Calculated properties

Q: What does r2SCAN with HSE06 band edges give for interstitial zirconium in zirconium tungsten phosphate [Pbcn] (remark: further charges may be stable)?
A: The (3+/2+) charge transition level below the CBM is 1.19 eV.

Task: estimate the r2SCAN with HSE06 band edges result for fluorine substituting for oxygen in double perovskite barium indium niobate (remark: further charges may be stable).
Answer: donor ionization energy (+/0) 0.84 eV

Q: What does DD-RSH-CAM give for niobium substituting for titanium in rhombohedral barium titanate (remark: further charges may be stable)?
A: The donor ionization energy (+/0) is 1.51 eV.

Task: estimate the r2SCAN with HSE06 band edges result for fluorine substituting for oxygen in Ba2BiO4 [P1] (1a site at (0.63, 0.63, 0.18)) (remark: further charges may be stable).
Answer: (+/−) charge transition level below the CBM 0.07 eV

Task: estimate the r2SCAN with HSE06 band edges result for vanadium substituting for germanium in Sr5Ge2N6 [C2/c] (remark: further charges may be stable).
Answer: donor ionization energy (+/0) 0.23 eV

Q: What does r2SCAN with HSE06 band edges give for niobium substituting for tin in CdSnF6 [R-3] (remark: further charges may be stable)?
A: The donor ionization energy (+/0) is 0.65 eV.

Q: What does r2SCAN with HSE06 band edges give for zinc substituting for lithium in Li5ReO6 [C2/m] (4g (0, 0.32, 0)) (remark: further charges may be stable)?
A: The donor ionization energy (+/0) is 0.82 eV.

Task: estimate the DD-RSH-CAM result for vanadium substituting for tungsten in alpha-La2W2O9 (Wyckoff position 2i (0.34, 0.35, 0.8)).
Answer: (−/2−) charge transition level below the CBM 2.14 eV